Simulation summary

Calculations on the H interstitial next to substitutional Mg on the B site in zinc-blende BN (charge -1, spin 1/2, about C3v symmetry, nucleus: B with 4 N at 1.51 to 1.61 Å and 1 H at 1.61 Å, 1.61 Å from the atom with the most spin, mean of 3 alike) with HSE06 (remark: this charge is never the stable one; in a test radical the isotropic part was over 25% off the all-electron value) yield an a_iso(¹¹B) of 2.61 MHz and a dipolar hyperfine coupling T of ¹¹B (A∥ = a_iso + 2T) of 2.20 MHz.